DFT results

DFT (r2SCAN) run on Ba₆Sc₂W₃O₁₈ (space group R3̄m) finished: average Bader volume per Ba atom = 21.6 Å^3, average Bader volume per Sc atom = 8.4 Å^3, average Bader volume per W atom = 8.6 Å^3, average Bader volume per O atom = 13.1 Å^3
DFT (r2SCAN) run on CsReO₂Cl₄ (space group P2₁/c) finished: elastic constant C11 = 14.9 GPa, elastic constant C12 = 7.6 GPa, elastic constant C13 = 5.9 GPa, elastic constant C22 = 12.8 GPa, elastic constant C23 = 6.0 GPa, elastic constant C33 = 15.4 GPa
DFT (r2SCAN) run on Li₄MnU₃Se₈ (space group R3̄m) finished: degree of transport spin polarisation = 100 %
hybrid DFT (HSE06) run on Y₄CoCr₃O₁₂ (space group P1̄) finished: max abs(m) in Cr atomic spheres = 2.41 μ_B